formula, symmetry, case, method, remark, result
Nb3Ru4Cu, "I4/mmm, tetragonal", "ε_biax = -3.6% in the (001) plane, all other strains zero", SevenNet-l3i5 (machine-learned potential), -, lowest optical phonon frequency at Γ (imaginary shown as negative) 74.66 cm^-1
La2AgGa3, "P3m1, trigonal", -, PBEsol, -, lowest optical phonon frequency at Γ (imaginary shown as negative) 85.73 cm^-1
YLu2F3Br6, "C2/m, monoclinic", uniaxial strain ∥ [001]: -0.5%, r2SCAN+D3(BJ), -, lowest optical phonon frequency at Γ (imaginary shown as negative) 41.68 cm^-1
KRb2P, "Fm-3m, cubic", -, PBEsol, -, lowest optical phonon frequency at Γ (imaginary shown as negative) 62.85 cm^-1; Δn (n_e − n_o) 0.000
FeAu7, Fm-3m, -, MACE-MPA-0 (machine-learned potential), not the ground state, lowest optical phonon frequency at Γ (imaginary shown as negative) 28.40 cm^-1
Cu2Bi2O2SSe, "P4mm, tetragonal", -, rVV10, -, lowest optical phonon frequency at Γ (imaginary shown as negative) 42.43 cm^-1
BaZrAsPO8, "Cm, monoclinic", -2.4% equibiaxial strain in (001), PBEsol, -, lowest optical phonon frequency at Γ (imaginary shown as negative) -59.77 cm^-1; direction-averaged optical dielectric constant 3.271; n_∞ (orientational average) 1.808
SrMgGa3, "I-4m2, tetragonal", -, HSE06, -, lowest optical phonon frequency at Γ (imaginary shown as negative) 90.12 cm^-1
ZnSiPSb, Cc, "+1.5% biaxial strain in the (001) plane, other dimensions held", PBEsol, -, lowest optical phonon frequency at Γ (imaginary shown as negative) 70.30 cm^-1
ZnAl2GeN4, Pm, on the lattice of ZnAl2SnN4, r2SCAN, -, lowest optical phonon frequency at Γ (imaginary shown as negative) 146.3 cm^-1
Ta5Ru, "Cmmm, orthorhombic", uniaxial strain ∥ [100]: +3%, PBEsol, -, lowest optical phonon frequency at Γ (imaginary shown as negative) 104.2 cm^-1
CaGeN, "P4/nmm, tetragonal", -, r2SCAN, -, lowest optical phonon frequency at Γ (imaginary shown as negative) 129.1 cm^-1
Ni2AgZn, "P4/mmm, tetragonal", -, r2SCAN, -, lowest optical phonon frequency at Γ (imaginary shown as negative) 131.2 cm^-1
Rb2HfCl6, P-3m1, on the lattice of Rb2TiCl6, PBEsol, -, lowest optical phonon frequency at Γ (imaginary shown as negative) 38.40 cm^-1; direction-averaged optical dielectric constant 3.211; n_∞ (orientational average) 1.792; Δn (n_e − n_o) -0.031
TiCrC2, "R3m, rhombohedral", -, r2SCAN, -, lowest optical phonon frequency at Γ (imaginary shown as negative) 263.1 cm^-1
Al2AsPSe8, P1, on the lattice of Sc2AsPSe8, r2SCAN+D3(BJ), -, lowest optical phonon frequency at Γ (imaginary shown as negative) 35.03 cm^-1